First-principles data

Mn at the Σ11 (113)[1-10] symmetric tilt grain boundary in fcc Rh, one solute atom per 0.84 nm² / PBEsol (remark: the same calculation in r2SCAN missed its lab check) / solute binding energy at the most stable site relative to a substitutional site in bulk Rh, negative if bound: -0.05 eV